1. PtNi7Ge8 in Cm: optB88-vdW D(E) averaged from about 0.4 eV below to about 0.4 eV above E_F 0.329 states/eV per atom
2. famatinite Cu3SbS4 in I-42m, Ru substituting for Sb, 1/4 substitution: r2SCAN+D3(BJ) D(E) averaged from about 0.4 eV below to about 0.4 eV above E_F 0.278 states/eV per atom
3. Sc6AsP2Sb3 in C2/m, neutral Sb vacancy (site 1 of 2), 36-atom cell: r2SCAN+D3(BJ) D(E) averaged from about 0.4 eV below to about 0.4 eV above E_F 0.304 states/eV per atom
4. HfZrO in P2/m: vdW-DF-cx D(E) averaged from about 0.4 eV below to about 0.4 eV above E_F 0.318 states/eV per atom
5. Heusler TiCo2Al, Re substituting for Al, 1/8 substitution: optB86b-vdW D(E) averaged from about 0.4 eV below to about 0.4 eV above E_F 0.637 states/eV per atom, spin polarization P close to the Fermi level 33.12 %, total spin magnetic moment of the cell 12.02 Bohr magnetons, largest local spin magnetic moment μ_spin 0.943 Bohr magnetons
6. Ir3InB in R-3m: r²SCAN D(E) averaged from about 0.4 eV below to about 0.4 eV above E_F 0.382 states/eV per atom
7. SrPtZn in P-6m2, Hg substituting for Zn, 1/8 substitution: optB88-vdW D(E) averaged from about 0.4 eV below to about 0.4 eV above E_F 0.387 states/eV per atom
8. Mg2Pt3Si in R-3m, neutral Mg-on-Si antisite, 24-atom cell: rSCAN D(E) averaged from about 0.4 eV below to about 0.4 eV above E_F 0.226 states/eV per atom
9. Sn3Ge2Si7 in Cm: r²SCAN (remark: doubtful: the average over energy may be far from the value at the Fermi level itself, and can even change the other way) D(E) averaged from about 0.4 eV below to about 0.4 eV above E_F 0.083 states/eV per atom
10. fluorite-type PtSn2, Ta substituting for Sn, 1/16 substitution: HSE D(E) averaged from about 0.4 eV below to about 0.4 eV above E_F 0.306 states/eV per atom
11. Pd3Ni in C2/m, Fe substituting for Ni, 1/8 substitution: r²SCAN D(E) averaged from about 0.4 eV below to about 0.4 eV above E_F 0.983 states/eV per atom, spin polarization P close to the Fermi level -48.21 %, total spin magnetic moment of the cell 19.11 Bohr magnetons, largest local spin magnetic moment μ_spin 3.577 Bohr magnetons
12. TiAl3-type Pd3In in I4/mmm, Re substituting for In, 1 in 8: r2SCAN+SOC D(E) averaged from about 0.4 eV below to about 0.4 eV above E_F 0.530 states/eV per atom
13. Ce2Si7 in Cmmm: HSE D(E) averaged from about 0.4 eV below to about 0.4 eV above E_F 0.550 states/eV per atom
14. Hf2GeAs3 in P-4m2: optB86b-vdW D(E) averaged from about 0.4 eV below to about 0.4 eV above E_F 0.314 states/eV per atom
15. Sc2ZrNi4Si4 in Immm: AM05 D(E) averaged from about 0.4 eV below to about 0.4 eV above E_F 0.528 states/eV per atom
16. Cr4AgZnTe4Se4 in Imm2: MS0 D(E) averaged from about 0.4 eV below to about 0.4 eV above E_F 0.244 states/eV per atom, spin polarization P close to the Fermi level 27.62 %, largest local spin magnetic moment μ_spin 3.062 Bohr magnetons
17. SrMg11Ni in C2/m, neutral vacant Ni site, 52-atom supercell: HSE12 D(E) averaged from about 0.4 eV below to about 0.4 eV above E_F 0.425 states/eV per atom
18. Ca2RuIr3Si4 in P-4m2, La substituting for Ca, 1/8 substitution: GGA-PBEsol D(E) averaged from about 0.4 eV below to about 0.4 eV above E_F 0.462 states/eV per atom
19. Pd2Si in P31m, W substituting for Si (site 2 of 2), 1/9 substitution: GGA-PBEsol D(E) averaged from about 0.4 eV below to about 0.4 eV above E_F 0.243 states/eV per atom
20. RuWO5 in Amm2, N substituting for O (next to 1 Ru and 2 W), (100) biaxial strain ε_∥ = -0.75% (ordered-cell indexing), 20% N: GGA-PBEsol D(E) averaged from about 0.4 eV below to about 0.4 eV above E_F 0.457 states/eV per atom
21. MgLa2Sn9 in P4/mmm, neutral Sn vacancy (site 1 of 4), 24-atom cell: optB86b-vdW (remark: doubtful) D(E) averaged from about 0.4 eV below to about 0.4 eV above E_F 0.578 states/eV per atom
22. SrSn4 in C2/c: LAK D(E) averaged from about 0.4 eV below to about 0.4 eV above E_F 0.437 states/eV per atom
23. Pt7Cu in Fm-3m: optB86b-vdW D(E) averaged from about 0.4 eV below to about 0.4 eV above E_F 1.194 states/eV per atom
24. Ti2MoAu in P4/mmm, neutral vacant Au site, 32-atom supercell: r2SCAN+rVV10 D(E) averaged from about 0.4 eV below to about 0.4 eV above E_F 0.818 states/eV per atom
25. D022 NbAl3, neutral Nb antisite on the Al site (site 2 of 2), 36-atom supercell: GGA-PBEsol D(E) averaged from about 0.4 eV below to about 0.4 eV above E_F 0.300 states/eV per atom
26. MgLaSn in I4/mmm, neutral O interstitial defect, 30-atom supercell: GGA-PBEsol (remark: doubtful: the average over energy may be far from the value at the Fermi level itself, and can even change the other way) D(E) averaged from about 0.4 eV below to about 0.4 eV above E_F 0.497 states/eV per atom
27. Pt3In4 in R-3m: MGGAC D(E) averaged from about 0.4 eV below to about 0.4 eV above E_F 0.404 states/eV per atom
28. Hf3AlN in Cmcm, Si substituting for Al, 1 in 6: r²SCAN D(E) averaged from about 0.4 eV below to about 0.4 eV above E_F 0.452 states/eV per atom
29. MgRhSi2 in Cmcm: optB88-vdW D(E) averaged from about 0.4 eV below to about 0.4 eV above E_F 0.273 states/eV per atom
30. Mg2Pt in I4/mcm, Mn substituting for Mg, 1/16 substitution: r²SCAN D(E) averaged from about 0.4 eV below to about 0.4 eV above E_F 0.298 states/eV per atom, spin polarization P close to the Fermi level -4.70 %, total spin magnetic moment of the cell 4.483 Bohr magnetons, largest local spin magnetic moment μ_spin 4.306 Bohr magnetons
31. Zr2In9 in P-3m1, Nb substituting for Zr, 1/6 substitution: r2SCAN-L D(E) averaged from about 0.4 eV below to about 0.4 eV above E_F 0.436 states/eV per atom
32. Pt3Cu17AuZn3 in C2: r2SCAN+SOC D(E) averaged from about 0.4 eV below to about 0.4 eV above E_F 0.334 states/eV per atom